Computed values

Task: estimate the DFT-r2SCAN result for LaAuAsH [P3m1].
Answer: elastic modulus C44 50.79 GPa, Hill-averaged Poisson ratio 0.270, polycrystalline longitudinal sound velocity 3.986 km s⁻¹, transverse acoustic velocity v_T in polycrystalline form 2.238 km s⁻¹ and Debye temperature derived from elastic moduli 278.8 K

Q: What does Stillinger-Weber (force field) give for ordered Cd₀.₂₅Zn₀.₇₅Se [I4̄2m, #121]?
A: The elastic modulus C44 is 32.43 GPa, the Hill-averaged Poisson ratio is 0.300, the polycrystalline longitudinal sound velocity is 4.364 km s⁻¹, the transverse acoustic velocity v_T in polycrystalline form is 2.333 km s⁻¹ and the Debye temperature derived from elastic moduli is 269.3 K.

Q: What does PET-MAD-S 1.6+D3(BJ) (machine-learned potential) give for Cs3Ag3As2 [R-3m]?
A: The elastic modulus C44 is 9.82 GPa, the Hill-averaged Poisson ratio is 0.340, the polycrystalline longitudinal sound velocity is 2.421 km s⁻¹, the transverse acoustic velocity v_T in polycrystalline form is 1.192 km s⁻¹ and the Debye temperature derived from elastic moduli is 125.3 K.

Task: estimate the PET-MAD-S 1.6+D3(BJ) (machine-learned potential) result for Na₃YCl₆ [R3̄, #148].
Answer: elastic modulus C44 14.00 GPa, Hill-averaged Poisson ratio 0.319, polycrystalline longitudinal sound velocity 3.910 km s⁻¹, transverse acoustic velocity v_T in polycrystalline form 2.015 km s⁻¹ and Debye temperature derived from elastic moduli 227.3 K

Q: What does HISS give for MgLuNO [P4/mmm, #123]?
A: The elastic modulus C44 is 147.1 GPa, the Hill-averaged Poisson ratio is 0.190, the polycrystalline longitudinal sound velocity is 6.724 km s⁻¹, the transverse acoustic velocity v_T in polycrystalline form is 4.159 km s⁻¹ and the Debye temperature derived from elastic moduli is 599.0 K.

Q: What does MACE-MPA-0 (machine-learned potential) give for Y₃PdAl₅ [P6̄2m, #189]?
A: The elastic modulus C44 is 72.60 GPa, the Hill-averaged Poisson ratio is 0.232, the polycrystalline longitudinal sound velocity is 5.882 km s⁻¹, the transverse acoustic velocity v_T in polycrystalline form is 3.475 km s⁻¹ and the Debye temperature derived from elastic moduli is 416.2 K.

Task: estimate the PET-MAD-S 1.6 (machine-learned potential) result for In2Ga5P3Sb4 [R3m].
Answer: elastic modulus C44 28.45 GPa, Hill-averaged Poisson ratio 0.264 and calculated Vickers hardness (empirical relation) 4.847 GPa

Q: What does PET-OMat-S (machine-learned potential) give for NaFeP [P4/nmm, #129]?
A: The elastic modulus C44 is 31.09 GPa, the Hill-averaged Poisson ratio is 0.211, the polycrystalline longitudinal sound velocity is 5.243 km s⁻¹, the transverse acoustic velocity v_T in polycrystalline form is 3.173 km s⁻¹ and the Debye temperature derived from elastic moduli is 413.3 K.